DFT results

| Formula | Functional | Remark | n-SBH [eV] | p-SBH [eV] |
|---|---|---|---|---|
| P63/mmc Ho(10-11) on Pmn21 AgCd2GaS4(100) | r2SCAN+rVV10 with HSE06 band edges | this method failed a lab check: a barrier's change between two metals on one substrate; 4f levels left out | 0.0411 | 2.18 |